bare TiN(100), MoOCl4 adsorbed on a full inhibitor layer of butylphosphonic acid (bound by BuPO3H2 → PC4H10O3* + ½ H2; 5.6 per nm²), 1.78 nm² cell, gas at 10 Pa by transition-state theory on optB88-vdW//r²SCAN+rVV10 (remark: not checked against measurements; each molecule is taken to wait as the bound ion; the adsorbed precursor is ionized, so this holds only at about one per cell; with estimated vibrations) => log₁₀ of the equilibrium fractional surface coverage of the undissociated molecule at 400 °C, reactions excluded -2.9
one Hf atom on a free-standing pristine MoS₂ monolayer with the trigonal prismatic 1H structure by RPBE on r²SCAN+rVV10 geometries (remark: the same calculation in r2SCAN+rVV10 missed its lab check; a lower state that displaces an atom of the sheet isn't counted) => binding energy at the most stable site, relative to the free atom (positive = bound) 2.04 eV